formula & symmetry & system & functional & formation energy with Fermi level in mid gap [eV] \\
\hline
PbUO$_4$ (lead uranate) & Pbcm & U vacancy (VU), under the most favorable growth conditions for the defect & r²SCAN with HSE06 band edges & 4.17 \\